Compound  Space group  Functional  Bulk modulus [GPa]
NaLaSn2(P2Se6)(P2S6)  P1  r2SCAN  23